- alpha-alumina (space group R-3c, no. 167), defect pair of zirconium replacing aluminum and hydrogen in an interstitial position, defect charge +1, electron spin 1/2, point symmetry ~C1: DD-PBE0 on HSE06 geometries (remark: this charge is never the stable one) net spin on all the Al atoms 0.01 electrons, net spin on all the H atoms 0.55 electrons, net spin on all the O atoms 0.34 electrons, net spin on all the Zr atoms 0.11 electrons